With GGA-PBE, we obtain for the (001) surface of NbV2Si6 (space group C222) (19.3 Å film) a density of electronic states g(E) within roughly 0.2 eV on either side of the Fermi level of 0.610 states/eV per atom. With GGA-PBE, we obtain for rock-salt VC (space group Fm-3m) a density of electronic states g(E) within roughly 0.2 eV on either side of the Fermi level of 0.567 states/eV per atom and a mean magnitude of the group velocity on the Fermi surface of 4.649 10⁵ m/s.